First-principles data

NiIrB (F-43m) by r2SCAN => ε′(633 nm) -13, imaginary part of the dielectric function at 633 nm 23
Sr2Ca3Ga5Si5 (P-6m2) by r2SCAN => ε′(633 nm) 11, imaginary part of the dielectric function at 633 nm 7.5
Au5InGe (P4/mmm) by r2SCAN => ε′(633 nm) -15, imaginary part of the dielectric function at 633 nm 15
Y3AuSe2 (Immm) by r2SCAN+rVV10 => ε′(633 nm) 4.1, imaginary part of the dielectric function at 633 nm 8.2
InSn3 (P-6m2) by r2SCAN => ε′(633 nm) -42, imaginary part of the dielectric function at 633 nm 17
BaCuZnSi2 (I-4m2) by r2SCAN => ε′(633 nm) 5.8, imaginary part of the dielectric function at 633 nm 14
LaCu2Sn2 (P21/m) by r2SCAN => ε′(633 nm) -0.26, imaginary part of the dielectric function at 633 nm 19
Sc2NiAs2 (P63/mmc) by r2SCAN => ε′(633 nm) 9.2, imaginary part of the dielectric function at 633 nm 12
TiPd12Al3 (P4/mmm) by r2SCAN => ε′(633 nm) -4.0, imaginary part of the dielectric function at 633 nm 36
Sc3RhN (Cmcm) by r2SCAN => ε′(633 nm) -0.55, imaginary part of the dielectric function at 633 nm 10
Ba2Bi2O5 (P4/mmm) by r2SCAN => ε′(633 nm) 7.5, imaginary part of the dielectric function at 633 nm 3.4
MgAl (Pmma) by r2SCAN => ε′(633 nm) -41, imaginary part of the dielectric function at 633 nm 25
Sr2Pd4Sb3P (P-4m2) by r2SCAN => ε′(633 nm) -7.3, imaginary part of the dielectric function at 633 nm 8.1
Ti3NiRh2GaAl2 (Amm2) by r2SCAN => ε′(633 nm) 5.4, imaginary part of the dielectric function at 633 nm 27
ScNi2As2 (P4/nmm) by r2SCAN => ε′(633 nm) -4.6, imaginary part of the dielectric function at 633 nm 22
Y5Si2As2 (Cmce) by r2SCAN => ε′(633 nm) 7.1, imaginary part of the dielectric function at 633 nm 14